According to DD-PBE0, H interstitial in amorphous Sn-Zn-O (Sn:Zn = 1:1) (155-atom supercell, sample 2) (remark: a learned potential made the glass; the activation energy is too high, to judge by measurements on In-Ga-Zn oxides) has a long-range migration enthalpy E_m from the ground-state site, q = +1 of 1.19 eV.
At the DD-PBE0 level, a-In-Ga-Mg-O (In:Ga:Mg = 1:1:1) containing an H_i defect (154-atom supercell, sample 3) (remark: a learned potential made the glass; the activation energy is too high, to judge by measurements on In-Ga-Zn oxides) shows a long-range migration enthalpy E_m from the ground-state site, q = +1 of 1.52 eV.
At the r2SCAN level, a-In-Hf-Zn-O (In:Hf:Zn = 3:1:2) containing an H_i defect (145-atom supercell, sample 3) (remark: a learned potential made the glass; the activation energy is too high, to judge by measurements on In-Ga-Zn oxides) shows a long-range migration enthalpy E_m from the ground-state site, q = +1 of 1.22 eV.
According to HISS, interstitial H in amorphous In-Sn oxide (In:Sn = 9:1) (153-atom sample no. 2) (remark: a learned potential made the glass; the activation energy is too high, to judge by measurements on In-Ga-Zn oxides) has a long-range migration enthalpy E_m from the ground-state site, q = +1 of 1.11 eV.
According to HISS, H interstitial in amorphous In-Mg-O (In:Mg = 5:1) (145-atom supercell, sample 3) (remark: a learned potential made the glass; the activation energy is too high, to judge by measurements on In-Ga-Zn oxides) has a long-range migration enthalpy E_m from the ground-state site, q = +1 of 1.56 eV.
According to HISS, amorphous In₂O₃ with an O vacancy (180-atom supercell, sample 5) (remark: a learned potential made the glass; not checked against measurements) has a long-range migration enthalpy E_m from the ground-state site, q = +2 of 1.18 eV.
At the DD-PBE0 level, interstitial H in amorphous In-W-Zn oxide (In:W:Zn = 3:1:2) (155-atom sample no. 3) (remark: a learned potential made the glass; the activation energy is too high, to judge by measurements on In-Ga-Zn oxides) shows a long-range migration enthalpy E_m from the ground-state site, q = +1 of 1.35 eV.
At the HISS level, H interstitial in amorphous In-Hf-O (In:Hf = 5:1) (mean of the samples) (remark: a learned potential made the glass; the activation energy is too high, to judge by measurements on In-Ga-Zn oxides) shows a long-range migration enthalpy E_m from the ground-state site, q = +1 of 1.49 eV.